We ran r2SCAN+rVV10 on monoclinic HfPtS₄ (P2/m, #10) and found that its m_e* is 0.44 mₑ.
We ran evGW0@r2SCAN on Cs2Hg2Br2I3Cl (Pm) and found that its computed band gap is 4.2 eV.
When trigonal ordered WS₀.₅SeTe₀.₅ (P3m1, #156) (under biaxial strain of +1.6% in the (0001) plane) is calculated with rev-vdW-DF2, the E_strained − E_unstrained is 6.546 meV per atom and the average of the two in-plane principal stresses (tension taken as positive) is 3.292 GPa.
When cubic Rb₂LiHoF₆ (Fm3̄m, #225) is calculated with DFT-PBEsol, the volumetric mass density is 4.926 g/cm3, the average nearest-neighbor distance is 2.282 angstrom, the a-axis lattice constant is 8.508 angstrom and the average of the 6 shortest interatomic distances from the Li site is 2.092 angstrom.
When cubic NbVCl₆ (Fm3̄m, #225) is calculated with DFT-PBEsol, the heat of formation is -1.1 eV per atom.
When YPtAlGe (Cmcm) (-4.5% biaxial strain in the (001) plane) is calculated with DFT (r2SCAN), the maximum first-shell bond length around germanium is 2.479 angstrom.
We ran rev-vdW-DF2 on Ga2SSe2 (P-3m1) and found that its DOS within ~0.2 eV of E_F is 0.372 states/eV per atom, its Hill-averaged shear modulus G_H is 11.35 GPa, its Hill Young's modulus E_H is 30.53 GPa, its elastic stiffness c11 is 88.51 GPa, its elastic stiffness c12 is 46.27 GPa and its elastic stiffness c13 is 14.72 GPa.
When rhombohedral Zn₃Ga₂Se₆ (R3, #146) is calculated with DFT-PBEsol, the heat of formation is -0.6 eV per atom.
We ran PET-OMAD-S (machine-learned potential) on rhombohedral InGa₃BAs₅ (R3m, #160) (under an applied pressure of 6 GPa) and found that its mean atomic volume is 20 Å3/atom.
We ran hybrid DFT (HSE06) on hexagonal ReMoP₂ (P6₃/mmc, #194) and found that its computed band gap is 0.0 eV.
We ran DFT-PBEsol on rhombohedral MgPb₃Se₂Te₂ (R3m, #160) and found that its computed band gap is 0.4 eV.
We ran DFT-PBEsol on monoclinic CrPd₃Au (C2/c, #15) (ferromagnetic (001) planes stacked antiferromagnetically) and found that its magnetic moment is 0.0 μB/atom.
We ran SevenNet-0 (machine-learned potential) on rhombohedral VPd₂Au (R3̄m, #166) (remark: without LO-TO splitting) and found that its maximum zone-center phonon frequency (no LO-TO splitting) is 252 cm⁻¹.
We ran r2SCAN+rVV10 on cubic V₂CrFe (Fm3̄m, #225) (+4.5% shear deformation between [110] and [001]) and found that its DOS within ~0.2 eV of E_F is 0.320 states/eV per atom and its mean Fermi velocity ⟨v_F⟩ is 3.305 10⁵ m/s.
When trigonal Na₂BeGeP₂ (P3m1, #156) is calculated with DFT-PBEsol, the lowest q = 0 optical phonon frequency ν_opt (minus sign if imaginary) is 54.33 cm⁻¹, the strong-absorption onset (α = 10 μm⁻¹) is 1.888 eV, the reflectance R at λ = 589 nm is 39.57 %, the real part of the complex refractive index at 589 nm is 4.257, the imaginary part of the refractive index at 589 nm is 0.737 and the real part of the complex refractive index at 193 nm is 1.265.
We ran DFT (r2SCAN) on orthorhombic Co₄Pd₃Ru (Immm, #71) and found that its near-E_F spin polarization is -58.43 % and its maximum local spin moment is 2.087 μB.
When Y2ScRu9 (R-3m) (on the lattice of Y2ScFe9) is calculated with DFT (r2SCAN), the average nearest-neighbor distance is 2.589 angstrom and the average distance from the Ru site to its first coordination shell is 2.533 angstrom.
When chalcopyrite ZnSnP₂ (I4̄2d, #122) (under biaxial strain of +2% in the (001) plane) is calculated with PBEsol+D3(BJ), the computed band gap is 0.8 eV. Experimentally, ZnSnP2 (chalcopyrite, I-42d) has a band gap of 1.45 eV (300 K, direct, undoped).
We ran MACE-MPA-0 (machine-learned potential) on tetragonal NbRuN (P4/nmm, #129) and found that its mean atomic volume is 12 Å3/atom.
We ran MS-PBEl on Mg2MnSe3 (Imm2) (spins up-up-down) and found that its maximum local spin moment is 4.374 μB and its energy relative to the ferromagnetically initialized state is -28.35 meV per Mn atom.
When rhombohedral Al₆PAs₅ (R3, #146) is calculated with WC, the computed band gap is 1.8 eV.
When orthorhombic VFeCoNi (Pmmm, #47) is calculated with DFT-PBEsol (remark: doubtful), the computed band gap is 0.0 eV.
When Ru5Ni2Si2Ge2 (P3m1) is calculated with mBEEF (remark: doubtful: it includes the strain energy of another functional's geometry), the heat of formation is -0.3 eV per atom.
We ran MACE-MPA-0 (machine-learned potential) on MgLa2CoC (P4/mmm) and found that its lowest q = 0 optical phonon frequency ν_opt (minus sign if imaginary) is -55.57 cm⁻¹.